DFT results

tetragonal SrTiO3(001) (clean, SrO-terminated), etch step *OH + *OH → *O + H2O(g) (H2O forming from OH and a neighbouring OH; once the site has reacted with 2 HBr), 1.21 nm² cell by RPBE//r2SCAN+rVV10 (remark: not checked against measurements; a higher saddle may lie on the way; the initial surface may have a lower form; the saddle covers only a later part of the step) => activation barrier 0.34 eV, overall barrier (largest rise from any state to a later one, desorption included) 0.93 eV
clean (100) surface of TiN, reaction [C4H9S]* + Mo(C6H6)2 → [C4H9S]Mo(C6H6)* + C6H6 at a full inhibitor layer of butanethiol (bound by BuSH → C4H9S* + ½ H2; 5.6 per nm²), less one molecule per cell,, 1.78 nm² cell by optB88-vdW//r2SCAN+rVV10 (remark: not checked against measurements; from a constrained structure, not a true saddle; the reference layer relaxed to a lower form) => activation barrier (from the adsorbed state) 3.53 eV
amorphous HfO2 surface with 6.7 OH groups per nm² following the reaction MoOCl4 → MoOCl3* + Cl*, reaction MoOCl3* + H2 → MoHCl3(OH)* (with further changes of bonds), 1.19 nm² cell by HSE06-D3(BJ)//r2SCAN+rVV10 (remark: not checked against measurements; one patch of a glass that a learned potential made; other bonds change too; the precursor's own reaction is doubtful; the reference surface relaxed to a lower form) => activation barrier (from the adsorbed state) 1.93 eV, transition-state energy (relative to the separated reactants) 1.89 eV, reaction energy (from the separated reactants to the adsorbed products, with the surface annealed) -0.15 eV
bare (110) face of tungsten, reaction C4H9* → C4H8 + H* at a full inhibitor layer of butanethiol (bound by BuSH → C4H9* + S* + ½ H2; 2.7 per nm²), 1.48 nm² cell by rev-vdW-DF2//r2SCAN+rVV10 (remark: r2SCAN+rVV10 missed its lab check on layers' densities and losses) => activation barrier 0.27 eV, reaction energy (to the adsorbed products) -0.01 eV, reaction energy (to the separated products) 1.12 eV, desorption energy of the gaseous product 1.13 eV
Si(111), with one F on each top Si atom, etch step (*Si)SiF3 + H2O(g) → *SiH + SiF3(OH)(g) (H2O breaking the last Si-Si back bond; once the site has reacted with 2 F2), 1.15 nm² cell by RPBE//r2SCAN+rVV10 (remark: r2SCAN+rVV10 missed its lab check on barriers; an adsorbed atom starts beneath the surface; other bonds change too) => activation barrier (from the adsorbed state) 0.59 eV, transition-state energy (relative to the separated reactants) 0.73 eV, overall barrier (largest rise from any state to a later one, desorption included) 0.73 eV
amorphous Na2Si2O5, reaction Si-O + H2O → Si-OH + H-O of one molecule with one Si-O bond, at one 1.63 Å bond picked as typical, with the attacked Si bonded to 4 O, and the leaving O to 2 Si and 1 Na at angles of 117° and 122° to the bond by PBE0-D3(BJ) on r2SCAN+rVV10 geometries (remark: barely checked against measurements; a learned potential made the glass; other bonds change too; probably about 0.2 eV too low, to judge by coupled cluster on molecules; the search is unsure in glasses with a metal; the highest of 2 saddles; includes the molecule's move from another atom, where it may react more easily; a higher saddle may lie on the way) => activation barrier (from the molecule's lowest state beside the bond) 2.17 eV
disordered RuO2 layer on Ru(0001), with 3.8 OH per nm² (a model of ruthenium's native oxide), reaction WF6 → WF5* + F* (with further changes of bonds), 1.57 nm² cell by optB88-vdW//r2SCAN+rVV10 (remark: r2SCAN+rVV10 missed its lab check on barriers; includes a rearrangement of the surface; its electronic state is in doubt; one patch of a glass that a learned potential made) => activation barrier (from the adsorbed state) 0.53 eV
amorphous Si3N4 film surface with NH2 and NH site densities of 4.3 and 4.3 nm⁻², respectively, reaction N-H* + HfCp2Cl2 → N-Hf(C5H5)2Cl* + HCl (HfCp2Cl2 = dichlorobis(cyclopentadienyl)hafnium), 1.16 nm² cell by HSE06-D3(BJ)//r2SCAN+rVV10 (remark: r2SCAN+rVV10 missed its lab check on barriers; its edge-sharing tetrahedra may be unusually reactive; one patch of a glass that a learned potential made; the adsorbed and transition states count from slightly different forms of the surface; the slab has a lower form) => activation barrier (from the adsorbed state) 0.92 eV
H-passivated Si0.25Ge0.75(001)-(2×1) strained to the Si lattice constant (−3.0%), reaction H* + H* → H2(g) (recombinative desorption) at the two atoms of one dimer (Si-H and Si-H), 2.36 nm² cell by r2SCAN+rVV10 (remark: this method missed its lab check on barriers; one random arrangement of the alloy) => activation barrier 2.67 eV, reverse barrier (from the adsorbed products) 0.54 eV
a-Al2O3 with a surface OH coverage of 7.2 per nm², reaction O-H* + Mo(NMe2)4 → O-Mo(NMe2)3* + HNMe2 (Mo(NMe2)4 = tetrakis(dimethylamido)molybdenum), 1.11 nm² cell by r2SCAN+rVV10 (remark: this method missed its lab check on barriers; a lower path may exist; a lower, reacted state exists; a structure isn't fully relaxed; one patch of a glass that a learned potential made; the slab has a lower form) => activation barrier (from the adsorbed state) 0.35 eV
otherwise H-covered Si(001)-2×1, reaction Si2H5* + H* → SiH2* + SiH4(g) (elimination from an adsorbed fragment; the group's SiH3 leaves with the other site's H, and its Si atom bonds to that site) at the two atoms of one dimer (Ge-Si2H5 and Ge-H), 2.36 nm² cell by rev-vdW-DF2//r2SCAN+rVV10 (remark: not checked against measurements; a lower path may exist) => activation barrier 2.23 eV, reverse barrier (from the adsorbed products) 1.36 eV, overall barrier (largest rise from any state to a later one, desorption included) 2.23 eV
α-cristobalite SiO2(101) with 4.9 single silanols per nm², etch step (*NH)2(*O)SiF + HF(g) → (*NH)(*O)SiF2···*NH2 (HF adding across the Si-N back bond; NH in place of two of the site's O neighbours), 1.63 nm² cell by rev-vdW-DF2//r2SCAN+rVV10 (remark: r2SCAN+rVV10 missed its lab check on barriers; a lower path may exist) => activation barrier (from the adsorbed state) 0.87 eV, transition-state energy (relative to the separated reactants) 0.32 eV, reverse barrier 0.66 eV